Simulation summary

rev-vdW-DF2 run on TiI2 adsorbed on the N/Ti-terminated TiN(100) surface finished: total net Bader charge summed over the adsorbate atoms = -0.07 e, adsorbate-induced work function change, one adsorbate per 1.07 nm² = 0.82 eV, maximum harmonic vibrational wavenumber of the adsorbate = 332 cm⁻¹
r2SCAN+rVV10 run on dicobalt hexacarbonyl tert-butylacetylene adsorbed on bare Mo(110), undissociated, 0.65 molecules/nm² (remark: partly dissociated, with a bond stretched by over 18%) finished: q_ads (Bader, net) = -4.99 e, ΔΦ_ads = 0.00 eV
r2SCAN+rVV10 run on HfCp(NMe2)3 adsorbed on bare θ-TaN(0001), ending in Ta, undissociated, 1.12 molecules/nm² (remark: the surface is metastable, as it has a lower form) finished: q_ads (Bader, net) = -0.81 e, ΔΦ_ads = -2.11 eV
r2SCAN+rVV10 run on hexafluorobutadiene adsorbed on bare monoclinic ZrO2(-111), undissociated, 0.75 molecules/nm² (remark: at best metastable, as a reacted form is lower in r2SCAN+rVV10) finished: q_ads (Bader, net) = -0.19 e, adsorbate-induced shift of the vacuum level = 0.23 eV
rev-vdW-DF2 run on SiH2F surface species on tetragonal MoSi2(110) with Mo and Si in the outermost layer finished: total net Bader charge summed over the adsorbate atoms = -0.28 e, adsorbate-induced work function change, one adsorbate per 1.25 nm² = 0.29 eV, maximum harmonic vibrational wavenumber of the adsorbate = 2147 cm⁻¹
rev-vdW-DF2 run on SiH2CH3 adsorbate on the Si termination of TiSi(210) (axis convention b < c < a) finished: total net Bader charge summed over the adsorbate atoms = -0.37 e, adsorbate-induced work function change, one adsorbate per 0.97 nm² = -0.55 eV, maximum harmonic vibrational wavenumber of the adsorbate = 3037 cm⁻¹
rev-vdW-DF2 run on CH2NCH adsorbed on Si-terminated TaSi2(10-12) (remark: the surface itself rearranges) finished: total net Bader charge summed over the adsorbate atoms = -1.95 e, adsorbate-induced work function change, one adsorbate per 1.53 nm² = -0.32 eV, maximum harmonic vibrational wavenumber of the adsorbate = 3017 cm⁻¹
r2SCAN+rVV10 run on trimethyl(pyrrolidino)silane adsorbed on bare Cu(111), undissociated, 0.67 molecules/nm² finished: q_ads (Bader, net) = 0.01 e, ΔΦ_ads = -1.00 eV